Simulation summary

At the r2SCAN+rVV10 level, Tl2ScPuSe4 [P2/m] shows a b-axis hole effective mass of 4.2 m_0.
According to r²SCAN, monoclinic K2LiNbO4 [P21/c, no. 14] has a b-axis hole effective mass of 21 m_0, a m_h* (12° from a) of 22 m_0 and a m_h at 12° to the (001) plane normal of 39 m_0.
At the r²SCAN level, orthorhombic PbSbO2Cl [Cmcm, no. 63] shows a b-axis hole effective mass of 0.79 m_0, a m_h* along c of 3.2 m_0 and a hole effective mass along the a axis of 4.9 m_0.
At the r2SCAN+U level, orthorhombic Bi2NiO6 [Pnnm, no. 58] shows a b-axis hole effective mass of 2.8 m_0, a m_h* along c of 3.0 m_0 and a hole effective mass along the a axis of 36 m_0.